Computed values

formula, space group, case, functional, result
RhV₃Hf₂, #166, -, DFT-HSE06, "C33 313.2 GPa; C44 95.77 GPa; Voigt-Reuss-Hill Poisson ratio ν_VRH 0.312; speed of sound (longitudinal, polycrystalline) 5.328 km/s; shear sound speed (polycrystalline) 2.785 km/s; elastic-constant Debye temperature T_D 367.9 K"
Al₄Au₃Ba₂As, #115, -, DFT-r2SCAN, "C33 98.47 GPa; C44 31.59 GPa; Voigt-Reuss-Hill Poisson ratio ν_VRH 0.320; speed of sound (longitudinal, polycrystalline) 3.768 km/s; shear sound speed (polycrystalline) 1.938 km/s; elastic-constant Debye temperature T_D 228.1 K"
Ti₂HfS₂Se₄, #156, at the lattice parameters of HfZr₂S₂Se₄, rev-vdW-DF2, C33 17.47 GPa; Voigt-Reuss-Hill Poisson ratio ν_VRH 0.153
B₂PSb, #156, -, DFT-r2SCAN, "C33 362.4 GPa; C44 95.54 GPa; Voigt-Reuss-Hill Poisson ratio ν_VRH 0.149; Vickers hardness (empirical model) 17.71 GPa; speed of sound (longitudinal, polycrystalline) 7.629 km/s; shear sound speed (polycrystalline) 4.897 km/s"
Y₂Mg₂O₅, #194, at the lattice parameters of Mg₂Sc₂O₅, DFT-PBEsol, "C33 294.0 GPa; C44 34.34 GPa; Voigt-Reuss-Hill Poisson ratio ν_VRH 0.417; speed of sound (longitudinal, polycrystalline) 7.585 km/s; shear sound speed (polycrystalline) 2.857 km/s; elastic-constant Debye temperature T_D 419.8 K"
MgCaLi₂Cl₆, #146, -, DFT-PBEsol, "C33 55.27 GPa; C44 17.80 GPa; Voigt-Reuss-Hill Poisson ratio ν_VRH 0.293; speed of sound (longitudinal, polycrystalline) 4.874 km/s; shear sound speed (polycrystalline) 2.638 km/s; elastic-constant Debye temperature T_D 317.4 K"
Rb2CaBr2I2, I4/mmm, -, DFT-PBEsol, "C33 26.45 GPa; C44 3.18 GPa; Voigt-Reuss-Hill Poisson ratio ν_VRH 0.309; speed of sound (longitudinal, polycrystalline) 2.565 km/s; shear sound speed (polycrystalline) 1.348 km/s; elastic-constant Debye temperature T_D 130.3 K"
Sr2IrPt3Al4, P-4m2, -, DFT-r2SCAN, "C33 149.9 GPa; C44 48.84 GPa; Voigt-Reuss-Hill Poisson ratio ν_VRH 0.328; speed of sound (longitudinal, polycrystalline) 4.303 km/s; shear sound speed (polycrystalline) 2.176 km/s; elastic-constant Debye temperature T_D 270.3 K"
Co₃NbB₂, #191, -, DFT-PBEsol, "C33 464.2 GPa; C44 203.4 GPa; Voigt-Reuss-Hill Poisson ratio ν_VRH 0.252; speed of sound (longitudinal, polycrystalline) 7.951 km/s; shear sound speed (polycrystalline) 4.577 km/s; elastic-constant Debye temperature T_D 711.3 K"
AlPd6Te, P4/mmm, -, DFT-HSE06, "C33 206.6 GPa; C44 53.06 GPa; Voigt-Reuss-Hill Poisson ratio ν_VRH 0.362; speed of sound (longitudinal, polycrystalline) 4.590 km/s; shear sound speed (polycrystalline) 2.132 km/s; elastic-constant Debye temperature T_D 286.8 K"
CdSiCl6, R-3, -, DFT-HSE06, "C33 69.89 GPa; C44 16.63 GPa; Voigt-Reuss-Hill Poisson ratio ν_VRH 0.274; speed of sound (longitudinal, polycrystalline) 3.945 km/s; shear sound speed (polycrystalline) 2.202 km/s; elastic-constant Debye temperature T_D 257.9 K"
Pt₃YGe, #99, -, DFT-PBEsol, "C33 211.0 GPa; C44 34.40 GPa; Voigt-Reuss-Hill Poisson ratio ν_VRH 0.329; speed of sound (longitudinal, polycrystalline) 3.916 km/s; shear sound speed (polycrystalline) 1.979 km/s; elastic-constant Debye temperature T_D 250.6 K"
SiGe, #187, -, WC, "C33 184.6 GPa; C44 40.90 GPa; Voigt-Reuss-Hill Poisson ratio ν_VRH 0.225; Vickers hardness (empirical model) 8.014 GPa; speed of sound (longitudinal, polycrystalline) 6.236 km/s; shear sound speed (polycrystalline) 3.713 km/s"
Zr2NbMo3, R-3m, -, DFT-PBEsol, "C33 274.4 GPa; C44 54.43 GPa; Voigt-Reuss-Hill Poisson ratio ν_VRH 0.354; speed of sound (longitudinal, polycrystalline) 5.599 km/s; shear sound speed (polycrystalline) 2.660 km/s; elastic-constant Debye temperature T_D 338.5 K"
Sc2CdGa2, P4/mbm, -, DFT-PBEsol, "C33 90.21 GPa; C44 78.92 GPa; Voigt-Reuss-Hill Poisson ratio ν_VRH 0.285; speed of sound (longitudinal, polycrystalline) 4.827 km/s; shear sound speed (polycrystalline) 2.646 km/s; elastic-constant Debye temperature T_D 328.9 K"
Sn₂PtLaSi, #107, -, DFT-r2SCAN, "C33 143.1 GPa; C44 42.50 GPa; Voigt-Reuss-Hill Poisson ratio ν_VRH 0.338; speed of sound (longitudinal, polycrystalline) 3.982 km/s; shear sound speed (polycrystalline) 1.972 km/s; elastic-constant Debye temperature T_D 231.8 K"
FePd5Sb, P4/mmm, -, DFT-PBEsol, "C33 227.1 GPa; C44 89.13 GPa; largest single-site spin moment (m_max) 3.422 μB; Voigt-Reuss-Hill Poisson ratio ν_VRH 0.327; speed of sound (longitudinal, polycrystalline) 4.941 km/s; shear sound speed (polycrystalline) 2.503 km/s"
MoZn5, P-62m, -, DFT-HSE06, "C33 217.9 GPa; C44 64.23 GPa; Voigt-Reuss-Hill Poisson ratio ν_VRH 0.316; speed of sound (longitudinal, polycrystalline) 4.559 km/s; shear sound speed (polycrystalline) 2.364 km/s; elastic-constant Debye temperature T_D 321.9 K"
Bi₂GaIn, #115, -, DFT-PBEsol, "C33 53.15 GPa; C44 21.13 GPa; Voigt-Reuss-Hill Poisson ratio ν_VRH 0.318; speed of sound (longitudinal, polycrystalline) 2.887 km/s; shear sound speed (polycrystalline) 1.491 km/s; elastic-constant Debye temperature T_D 152.3 K"
TlBaO₆I, #149, -, DFT-HSE06, "C33 86.28 GPa; C44 29.66 GPa; Voigt-Reuss-Hill Poisson ratio ν_VRH 0.326; speed of sound (longitudinal, polycrystalline) 4.398 km/s; shear sound speed (polycrystalline) 2.233 km/s; elastic-constant Debye temperature T_D 292.0 K"
ZnMgBa₂N, #123, -, DFT-PBEsol, "C33 96.99 GPa; C44 24.81 GPa; Voigt-Reuss-Hill Poisson ratio ν_VRH 0.252; speed of sound (longitudinal, polycrystalline) 3.886 km/s; shear sound speed (polycrystalline) 2.237 km/s; elastic-constant Debye temperature T_D 248.2 K"
NbTiSi₂As₂, #99, -, DFT-r2SCAN, "C33 305.0 GPa; C44 88.84 GPa; Voigt-Reuss-Hill Poisson ratio ν_VRH 0.210; speed of sound (longitudinal, polycrystalline) 6.910 km/s; shear sound speed (polycrystalline) 4.184 km/s; elastic-constant Debye temperature T_D 547.2 K"
LuBaTe₂H, #123, at the lattice parameters of BaLuTe₂F, DFT-PBEsol, "C33 75.50 GPa; C44 16.06 GPa; Voigt-Reuss-Hill Poisson ratio ν_VRH 0.240; speed of sound (longitudinal, polycrystalline) 3.399 km/s; shear sound speed (polycrystalline) 1.989 km/s; elastic-constant Debye temperature T_D 212.2 K"
Au₄Ge, #87, -, DFT-PBEsol, "C33 162.3 GPa; C44 29.74 GPa; Voigt-Reuss-Hill Poisson ratio ν_VRH 0.430; speed of sound (longitudinal, polycrystalline) 3.258 km/s; shear sound speed (polycrystalline) 1.140 km/s; elastic-constant Debye temperature T_D 149.6 K"
Ti₄Si₂CN, #164, -, HSE12s, "C33 404.4 GPa; C44 168.0 GPa; Voigt-Reuss-Hill Poisson ratio ν_VRH 0.211; speed of sound (longitudinal, polycrystalline) 9.188 km/s; shear sound speed (polycrystalline) 5.558 km/s; elastic-constant Debye temperature T_D 792.8 K"
Bi₂PbO₆, #162, -, DFT-PBEsol, "C33 79.33 GPa; C44 37.34 GPa; Voigt-Reuss-Hill Poisson ratio ν_VRH 0.314; speed of sound (longitudinal, polycrystalline) 3.971 km/s; shear sound speed (polycrystalline) 2.069 km/s; elastic-constant Debye temperature T_D 273.9 K"
Ni₆TaSb, #123, -, DFT-PBEsol, "C33 285.5 GPa; C44 88.91 GPa; Voigt-Reuss-Hill Poisson ratio ν_VRH 0.324; speed of sound (longitudinal, polycrystalline) 5.392 km/s; shear sound speed (polycrystalline) 2.751 km/s; elastic-constant Debye temperature T_D 398.6 K"
Al₂Cr₃TaC₂, #156, -, DFT-HSE06, "C33 356.1 GPa; C44 170.2 GPa; Voigt-Reuss-Hill Poisson ratio ν_VRH 0.212; speed of sound (longitudinal, polycrystalline) 7.423 km/s; shear sound speed (polycrystalline) 4.489 km/s; elastic-constant Debye temperature T_D 652.5 K"
Pd₅Ru₄, #139, -, DFT-HSE06, "C33 375.9 GPa; C44 129.5 GPa; Voigt-Reuss-Hill Poisson ratio ν_VRH 0.304; speed of sound (longitudinal, polycrystalline) 5.577 km/s; shear sound speed (polycrystalline) 2.961 km/s; elastic-constant Debye temperature T_D 407.4 K"
Nb3WAl2C2, P3m1, -, HSE12s, "C33 326.5 GPa; C44 164.6 GPa; Voigt-Reuss-Hill Poisson ratio ν_VRH 0.233; speed of sound (longitudinal, polycrystalline) 6.879 km/s; shear sound speed (polycrystalline) 4.061 km/s; elastic-constant Debye temperature T_D 555.9 K"
Ga₃Se₃S, #166, -, DFT (LDA), "C33 122.4 GPa; C44 18.72 GPa; Voigt-Reuss-Hill Poisson ratio ν_VRH 0.368; speed of sound (longitudinal, polycrystalline) 4.285 km/s; shear sound speed (polycrystalline) 1.959 km/s; elastic-constant Debye temperature T_D 238.4 K"
Bi₃Cd₄K, #123, -, DFT-PBEsol, C33 41.05 GPa; C44 0.78 GPa; Voigt-Reuss-Hill Poisson ratio ν_VRH 0.458